Simulation summary

formula, space group, system, functional, remark, result
the aqueous cleavage of the Si-O bond of Si(OSiH3)3-OSiH3 (a cluster model of SiO2) by HO2⁻ (keeping its O-O bond), -, "3 further explicit waters, etchant at 1 mol/L, associative path", LC-ωPBE-D3(BJ)/SMD//B3LYP-D4, this method missed its lab check; the change with temperature is unreliable, log10 of the Eyring rate constant per bond (s⁻¹) at 80 °C and 1 M etchant 1.8
"AlP:Mg (F-43m, [Mg] = 1.5×10²¹ cm⁻³, 6.25% of the Al sublattice)", -, "periodically doped with neutral impurities, r2SCAN cell parameters from before doping, excluding SOC", TASK on r2SCAN geometries, the same calculation in HSE06 missed its lab check, "optical effective mass of the undoped host at the same hole concentration in the rigid-band approximation 0.653 m_0; unscreened plasma frequency ħω_p (rigid-band model of the undoped host, same hole density) 1.79 eV"
diamond (111) (H-terminated apart from the reacting site), -, "reaction SiH2(g) → SiH2* (addition to dangling bonds; the Si atom bridges the two sites) at two neighbouring top atoms (bare C and bare C), 0.88 nm² surface cell", r2SCAN+rVV10, -, product Si–C distance for the shorter of the two bonds formed in the reaction 1.99 Å; product Si–C distance for the longer of the two bonds formed in the reaction 1.99 Å
"4H-SiC:Be (P63mc, [Be] = 1.3×10²¹ cm⁻³, 2.78% of C sites)", -, "ordered neutral k-site dopants, 4 Si neighbors, undoped-host lattice (r2SCAN), site sym. 3m, w/o SOC", HSE06 on r2SCAN geometries, "not checked against measurements; another form is close in energy, and other methods may prefer it", "shift of the conduction band minimum on doping, referenced to the host atomic cores 0.141 eV; remaining spectral weight at the bottom of the conduction band 95 %; Be contribution to the conduction band minimum 1.0 %; CBM spin splitting (minority − majority) 0.039 eV"
amorphous In-Ga-Zn-O (In:Ga:Zn = 3:2:1), -, "H atom (neighbours In at 1.87 Å (which has 5 O), In at 2.01 Å (5 O); nearest O at 2.58 and 2.68 Å) at an O vacancy holding one H (charge -1; as H on metal; the missing O was bonded to 3 In; nearest metals In at 1.9 Å, In at 2.0 Å, In at 2.4 Å, In at 3.0 Å and Ga at 3.5 Å)", LAK on r2SCAN geometries, "such values missed their lab check, which had only other elements; a learned potential made the glass; metals trap two of the electrons, and in HSE06 such forms are almost never as stable as charge +1", electric quadrupole coupling constant C_Q of the ²H nucleus 0.037 MHz; EFG asymmetry parameter η 0.82
a-SiO2 (4.1 OH/nm²), -, "C atom (in a molecule with no bond to the surface; bonded to O and 2 C; one of 2 alike) of intact adsorbed hexafluoroacetylacetone (enol), 0.69 nm⁻² coverage", HSE06 ΔSCF on r2SCAN+rVV10 geometries, "not checked against measurements; one small patch, and a learned potential made the glass; the surface is metastable, as it has a lower form", "core-level C 1s binding-energy shift (relative to C bonded to O and 2 C in gaseous Hhfac, a mean over 2 such atoms) -0.72 eV"
interstitial H near the interface of HfO2 on Si(001), -, "0.7 Å into the amorphous HfO2 from interface 1, the upper (001) face of Si against HfO2, bonded to 1 O at charge +1, bonded to 1 Hf + 1 Si at charge -1, Fermi level at the VBM of Si, against H2 molecules", hybrid DFT (HSE06), one site in one model; its rebonding leaves an atom further out short of a bond; not checked against measurements, "ΔEf, charge state 0 1.68 eV"
reaction Ru(C2H5)Cp(CO)2* → Ru(C2H4)Cp(CO)2* + H* on CO-precovered Ru(0001) (7.5 nm⁻²), -, surface cell area 1.59 nm², rev-vdW-DF2, this method missed its lab check on clean surfaces' barriers, Ea from the adsorbed reactant 0.92 eV; TS energy vs. gas-phase reactant -1.58 eV; ΔETS relative to the clean surface (gas-phase reference for both) 0.53 eV
amorphous indium gallium oxide with an atomic In:Ga ratio of 3:1, -, "H atom (neighbours In at 1.84 Å (which has 5 O), In at 2.31 Å (6 O); nearest O at 2.32 and 2.36 Å) at interstitial H (charge -1; as H on metal; nearest metals In at 1.8 Å, In at 2.3 Å, Ga at 2.4 Å, Ga at 2.6 Å and Ga at 2.9 Å)", HSE06 on r2SCAN geometries, "such values missed their lab check, which had only other elements; a learned potential made the glass; it may ionize in a larger cell; usually not the lowest form at this charge", electric quadrupole coupling constant C_Q of the ²H nucleus 0.041 MHz; EFG asymmetry parameter η 0.41
Al(Me-amd)Cl adsorbed on Al/Ru-terminated RuAl(110), -, "Me-amd: N,N'-dimethylacetamidinate", rev-vdW-DF2, this method missed its lab check, "formation energy referenced to solid Al and gas-phase CH4, NH3, HCl and H2 0.15 eV"
"AlCl adsorbed on the η2-phase CuAl (001) surface, Al/Cu-terminated, in the b < c < a cell setting", -, surface cell area 1.23 nm², RPBE//rev-vdW-DF2, not checked against measurements, "coverage-averaged adsorption energy at 0.8/nm², per adsorbate, negative when stable -1.42 eV; coverage-averaged adsorption energy at 1.6/nm², per adsorbate, negative when stable -1.68 eV; coverage-averaged adsorption energy at 2.4/nm², per adsorbate, negative when stable -1.66 eV; coverage-averaged adsorption energy at 3.2/nm², per adsorbate, negative when stable -1.72 eV; coverage-averaged adsorption energy at 4.1/nm², per adsorbate, negative when stable -1.67 eV; coverage-averaged adsorption energy at 5.7/nm², per adsorbate, negative when stable -1.64 eV"
Cl-passivated 2×1 Si(100) surface with each dimer atom capped by a single Cl, -, "one impact of a neutral 50 eV Kr atom, incident along the surface normal, on a trajectory passing 1.91 Å from the Si atom 1.2 Å below the top and 0.14 Å from the Si atom 2.5 Å below the top, substrate at 0 K, depth measured down from the topmost host atom, negative above it", r2SCAN molecular dynamics, "one trajectory, not a mean", change in potential energy ΔU at t = 1.2 fs -0.04 eV; change in potential energy ΔU at t = 7.3 fs 0.06 eV; change in potential energy ΔU at t = 13.3 fs 0.54 eV; change in potential energy ΔU at t = 19.4 fs 1.55 eV; change in potential energy ΔU at t = 25.6 fs 2.35 eV; change in potential energy ΔU at t = 31.8 fs 1.97 eV
interstitial H at the interface between SiO2 and Si0.5Ge0.5(001) strained to the Si lattice, -, "4.0 Å deep in Si0.5Ge0.5 from interface 2, bonded to 2 Si in the +1 charge state and to 1 Si in the -1 state", DFT (r2SCAN), one site in one model; its depth differs with its charge; the same calculation in HSE06 missed its lab check, "effective electron correlation energy, U_eff, of the defect in charge state 0 -0.35 eV"
fragmentation of surface-bound Mo(NH2)(PF3)2 into surface-bound Mo(PF3)2 and NH2 on the (001) face of beta-Mo2N terminated by molybdenum and nitrogen, -, -, optB88-vdW//rev-vdW-DF2, this method puts whole depositions too far uphill, "surface reaction energy ΔE, each adsorbate in its own cell 0.24 eV"
"N dangling bond bonded to two Si and one Ga, close to the interface of Si3N4 on polar Al0.25Ga0.75N faces", -, "1.5 Å into the amorphous Si3N4 from interface 1, the metal face, (0001), of Al0.25Ga0.75N against Si3N4, total charge 0, reaction: N-H + H′2 → N-H′ + HH′", DFT (r2SCAN), one path at one site in one model; not checked against measurements, ΔE‡ (forward) 1.48 eV; reverse activation energy 1.48 eV; total-energy change from initial to final state 0.00 eV
bare Cu(100), -, "Cl atom (in Cl5Si2; bonded to Si; Cl-Si 2.09 Å; one of 2 alike) of reacted Si2Cl6 (split into Cl5Si2 (on Cu) and Cl (on Cu)), coverage 0.99 per nm²", RPBE ΔSCF on r2SCAN+rVV10 geometries, "its lab check passed, but had no case like this; other products may be lower", "Cl 2p3/2 binding energy (referenced to the Fermi level, calibrated to one measured line) 199.03 eV"
GaAs (gallium arsenide), -, "Zn–vacancy complex (Zn_Ga–v_As), charge +1, spin 1/2, about Cs symmetry, nucleus: As with 4 Ga at 2.45 to 2.46 Å, 6.19 Å from the atom with the most spin", hybrid DFT (HSE06), this charge is never the stable one; the isotropic part lacks core polarization; in a test radical the isotropic part was over 25% off the all-electron value, "⁷⁵As principal hyperfine coupling constant of smallest magnitude 23.5 MHz; principal HFCC A(⁷⁵As), intermediate in magnitude 24.3 MHz; arsenic-75 hyperfine tensor eigenvalue with the largest absolute value 36.6 MHz"
aqueous oxidation of the Si-Si bond of SiH(NH2)2-SiH3 (a cluster model of silicon-rich nitride) by HO2⁻, -, "3 additional explicit water molecules, 1 M etchant, stepwise oxidation, alternative to the lowest pathway found", ωB97M-V/SMD//B3LYP-D4, this method missed its lab check, Gibbs free energy barrier at 25 °C (largest rise from the reactants or any preceding minimum) 59.9 kJ/mol
rhombohedral perovskite lanthanum aluminate, -, "Al vacancy defect (v_Al), spin state with total moment 1 μB for defect charge -2 and 0 μB for defect charge -3", r2SCAN + one-dimensional multiphonon theory with HSE06 coupling, "one charge is never the lowest (negative U); from an extrapolated curve; near or past the s-wave limit, so it only shows fast capture; such values missed their lab check badly, and real capture can be far faster", "hole trapping cross-section at 300 K, direct multiphonon mechanism, trap charge -3 before capture 2.6e-14 cm²"
Ta2C, P-3m1, "F migration by the interstitial mechanism, at the highest saddle for diffusion within the (001) plane, F next to 3 Ta and 1 C", DFT (r2SCAN), -, minimum F-Ta distance 1.98 Å; minimum F-C distance 2.44 Å; distance from F to the nearest ideal Ta lattice site 1.78 Å; F jump distance 1.88 Å
amorphous In-Ga-Zn-O (In:Ga:Zn = 1:4:1), -, "O atom (neighbours Ga at 1.90 Å (which has 4 O), Zn at 1.92 Å (4 O), Ga at 1.95 Å (5 O), Zn at 2.40 Å (4 O); 2.44 Å from the defect) at interstitial H (charge -1; as H on metal; nearest metals Ga at 1.7 Å, Zn at 1.9 Å, Zn at 2.6 Å, Ga at 3.1 Å and Ga at 3.3 Å)", DFT (r2SCAN), such values missed their lab check; a learned potential made the glass; usually not the lowest form at this charge, C_Q (e²qQ/h) of ¹⁷O 4.56 MHz; EFG asymmetry parameter η 0.49
a Ga vacancy near the interface of SiO2 on the polar faces of Al0.25Ga0.75N, -, "5.8 Å into the Al0.25Ga0.75N from interface 1, the metal face, (0001), of Al0.25Ga0.75N against SiO2, at a site bonded to 4 N", hybrid DFT (HSE06), one site in one model; a broken-symmetry spin state, "spin-only total magnetic moment of the supercell, charge state +1 0.00 μ_B; smallest N-N interatomic distance across the vacant site (charge state +1) 3.53 Å; maximum on-site spin moment from Hirshfeld partitioning, on N, charge state +1 -0.76 μ_B"
amorphous indium zinc oxide with an atomic In:Zn ratio of 2:1, -, "O atom (bonded to 4 In at 2.08 to 2.25 Å), defect-free, melt-quenched sample 8", HSE06 on r2SCAN geometries, such values missed their lab check; a learned potential made the glass, C_Q (e²qQ/h) of ¹⁷O -1.76 MHz
CuAu-I ordered InGaAs2, P-4m2, "Ag on Ga's site, an ordered alloy, in its lowest form at each charge", DFT (r2SCAN), the spin is unsure; not checked against measurements, "algebraically smallest eigenvalue of Pij, the elastic dipole tensor, in the 0 charge state (positive if the crystal expands) -3.7 eV; P2 (q = 0), elastic dipole tensor eigenvalue with P1 ≤ P2 ≤ P3 (positive for expansion) 4.5 eV; P1 in the 0 charge state (elastic dipole principal values ordered P1 ≥ P2 ≥ P3, positive for dilatation of the crystal) 4.5 eV"